DFT results

* hexagonal Si2GeC (P63mc, No. 186), +1.5% biaxial strain in the (0001) plane: DFT-LDA volume 15.1 Å3/atom